DFT results

When the gas-phase reaction HfI4 + cyclo[CH2SiH2CH2SiH2] → Hf(CH2SiH2CH2SiH2I)I3 (second reactant: a molecular model of a carbosilane ring of two Si; surface modeled: a low-k organosilicate) is calculated with PW6B95-D3(BJ)//ωB97X-D3(BJ) (remark: not checked against measurements; the new group bends back onto the metal, which a surface may not allow; the bond is only partly broken in the product), the ΔrH(298 K) is -16.0 kJ/mol.
When gaseous Al(CH3)F2 is calculated with PBE0-D3(BJ), the distance from the Al center to the coordinated C atom is 1.924 angstrom, the distance from the Al center to the coordinated F atom is 1.644 angstrom, the IAO partial charge of the central Al atom is 1.58 e and the QTAIM charge on the central Al atom is 2.46 e.
We ran scalar-relativistic Hartree-Fock on an isolated pair of neutral Ge and Re atoms (lowest electronic state found, relative to the separate atoms) (remark: not checked against measurements) and found that its interaction potential at an internuclear distance of 0.8 Å is 479.3 eV and its interaction potential at an internuclear distance of 0.9 Å is 293.5 eV.
We ran LAK + Landauer transport on Ta at the Σ13 (431)[-111] symmetric tilt grain boundary in bcc Mo (substituting for Mo, 3.95 solute atoms per nm²) (remark: the same calculation in r2SCAN missed its lab check on pure metals' clean boundaries; may not be converged) and found that its excess specific resistance relative to the clean boundary is 0.002 fΩ m², its specific resistance is 0.864 fΩ m², its R̄ is 49.6 % and its Landauer–Büttiker conductance per unit area is 0.5736 ×10¹⁵ S/m².
When phosphorus at the silicon position in 3C-SiC (in the q = +1 charge state) is calculated with DFT-PBEsol, the onsite force constant Φii of the phosphorus atom along any direction is 29.5 eV/Å².
When polar orthorhombic (Pca21) ZrO2 with Y on 6.25% of the cation sites, compensating vacancies on 1.56% of the O sites and uncompensated vacancies on 1.56% of the O sites (stress-free, one quasi-random Zr30Y2O62 cell) is calculated with DFT-r2SCAN (remark: not checked against measurements), the a is 5.290 angstrom, the lattice constant b is 5.085 angstrom and the c-axis lattice constant is 5.120 angstrom.
When the reaction HBr(g) → HBr(surface, split or whole) on initially bare Si(100), with buckled dimers (p(2×2)), after adsorbing 3.4 HBr per nm² (1.18 nm² cell) is calculated with rev-vdW-DF2//r²SCAN+rVV10 (remark: r2SCAN+rVV10 missed its lab check on metals), the average reaction energy from zero to this coverage is -2.81 eV and the mean reaction energy between 1.7 nm⁻² and this coverage is -2.85 eV.
When Ru(cyclo[C(C(CH3)2)CHCHC(CH3)CHCH]) adsorbed on Ru(10-11) is calculated with rev-vdW-DF2, the shortest bond from adsorbate Ru to surface Ru is 2.31 angstrom, the shortest C-Ru distance (adsorbate C, surface Ru) is 2.16 angstrom, the longest intra-adsorbate C-C bond length is 1.53 angstrom and the length of the Ru–C bond in the adsorbed state is 2.12 angstrom.
When an O vacancy (charge +1; the missing O was bonded to 2 Ga and 1 Zn; nearest metals Ga at 1.6 Å, Zn at 1.7 Å, Ga at 2.1 Å, Zn at 3.6 Å and Zn at 3.6 Å) in amorphous phase of InGaZnO₄ (3 K/ps quench) is calculated with DFT-r2SCAN (remark: not checked against measurements; a learned potential made the glass; this form is never the stable one in HSE06), the RMS field spread σB of the whole In, Ga and H EPR hyperfine pattern about its center of gravity is 57.2 mT, the RMS field spread σB of the whole In, Ga and H EPR hyperfine pattern about its center of gravity (largest single-nucleus contribution excluded) is 7.2 mT and the spin-density participation ratio normalised to a cell of about 170 atoms is 0.046.
We ran HSE06 + one-dimensional multiphonon theory on Ga on Hf's site in HfZrO4 in Pc (net spin 2 μB at charge +1 and 1 μB at charge 0, in a metastable form at charge 0) (remark: the same atoms are lower as another defect; the host also self-traps holes; from an extrapolated curve; such values missed their lab check badly, and real capture can be far faster) and found that its direct multiphonon hole capture cross-section at room temperature, charge state 0 is 7.1e-16 cm², its direct multiphonon hole capture cross-section at 150 K, charge state 0 is 5.3e-16 cm², its direct multiphonon hole capture cross-section at 450 K, charge state 0 is 8.2e-16 cm², its direct multiphonon rate coefficient for hole capture at room temperature into the defect with initial charge q = 0 is 5.3e-09 cm³/s and its activation energy of the hole capture cross section near 300 K for charge state 0 is 0.01 eV.
When an O atom (bonded to 1 Ga and 3 Zn; 3.83 Å from the defect) at interstitial H (charge -1; as a hydroxyl; nearest metals Zn at 2.4 Å, Zn at 2.4 Å, Zn at 2.6 Å, Ga at 2.7 Å and Ga at 2.8 Å) in amorphous mixed oxide of indium, gallium and zinc in the atomic proportions 1:3:6 is calculated with LAK on r²SCAN geometries (remark: such values missed their lab check; a learned potential made the glass; metals trap two of the electrons, and in HSE06 such forms are almost never as stable as charge +1; includes a lasting rearrangement of the glass), the electric quadrupole coupling constant C_Q of the O-17 nucleus is 2.19 MHz.
We ran r²SCAN + T-matrix and Boltzmann transport on carbon at the oxygen position in monoclinic HfO₂ in P2₁/c (threefold-coordinated O site, -2 charge state, free-carrier scattering neglected, defect concentration 1×10²⁰ cm⁻³) (remark: this method missed its lab check on dopants that give free carriers; the defect's scattering is probably a little low; the host's anharmonic force constants fit less well than usual) and found that its average phonon-defect scattering rate at 1.5 THz due to force-constant changes only is 3.1 ns⁻¹, its average phonon-defect scattering rate at 2 THz due to force-constant changes only is 15 ns⁻¹, its average phonon-defect scattering rate at 3 THz due to force-constant changes only is 66 ns⁻¹, its average phonon-defect scattering rate at 4 THz due to force-constant changes only is 54 ns⁻¹, its average phonon-defect scattering rate at 6 THz due to force-constant changes only is 66 ns⁻¹ and its average phonon-defect scattering rate at 8 THz due to force-constant changes only is 87 ns⁻¹.